Simulation summary

Task: estimate the MEAM (force field) result for 4H-SiC in P63mc (started as P63mc).
Answer: ΔE (vs. P3m1 phase) 0.76 meV/atom